tetragonal C2GeMn6Si (space group I-42m, tetragonal), (001) in-plane biaxial strain of +3%, no out-of-plane cell relaxation; HSE06 (remark: doubtful: it relaxed to a cell whose proportions differ from the given one's by over 8%); DOS within ~0.2 eV of E_F: 0.341 states/eV per atom; degree of spin polarisation around E_F: -21.94 %; largest single-site spin moment (m_max): 3.959 μB; strain energy: 17.31 meV per atom; average in-plane normal stress (+ tensile, − compressive): 6.078 GPa
monoclinic Ge3PbSe6 (space group Pm, monoclinic); rev-vdW-DF2 (remark: doubtful: it relaxed to a cell whose proportions differ from the given one's by over 8%); DOS within ~0.2 eV of E_F: 0.443 states/eV per atom
hexagonal GeNi2 (space group P-62m, hexagonal); WC; DOS within ~0.2 eV of E_F: 0.336 states/eV per atom
cubic GeIr3 (space group Pm-3m, cubic), keeping the Ni3Ge lattice; HSE06; DOS within ~0.2 eV of E_F: 0.638 states/eV per atom; mean magnitude of the group velocity on the Fermi surface: 3.626 10⁵ m/s; modulus of rigidity (Hill average): 278.8 GPa; Hill Young's modulus E_H: 760.6 GPa; C11: 1115 GPa; C12: 841.1 GPa
Rb2CuNiCl6 (space group P-3m1), +2% biaxial strain in the (0001) plane; r2SCAN (remark: doubtful: the average over energy may be far from the value at the Fermi level itself, and can even change the other way); DOS within ~0.2 eV of E_F: 0.492 states/eV per atom
ScSi2 (space group Cmcm), +1.5% shear strain between [010] and [100]; PBEsol; DOS within ~0.2 eV of E_F: 0.370 states/eV per atom; strain energy: 0.981 meV per atom; σ_shear: 1.278 GPa
UCoP2 (space group I4/mmm); PBEsol+SOC; DOS within ~0.2 eV of E_F: 1.406 states/eV per atom; largest single-site spin moment (m_max): 0.611 μB; max. abs. orbital moment on a single atom: 0.688 μB
rhombohedral AlGa2LuNi4 (space group R-3m, rhombohedral), (10-10) in-plane biaxial strain of +1%, no out-of-plane cell relaxation; HSE06; DOS within ~0.2 eV of E_F: 0.335 states/eV per atom; strain energy: 2.388 meV per atom; average in-plane normal stress (+ tensile, − compressive): 2.636 GPa